Computed values

When the reaction hexyne → C6H10(HO)* (in which the surface's Si-O bond parts, with what it took from the surface in brackets; hexyne = 3-hexyne) on amorphous SiO2 with 4.1 OH per 100 Å² of surface (1.45 nm² supercell) is calculated with HSE06-D3(BJ)//r²SCAN+rVV10 (remark: not checked against measurements; one patch of a glass that a learned potential made; the slab has a lower form), the ΔE, separated reactants → adsorbed products, annealed surface is -1.07 eV.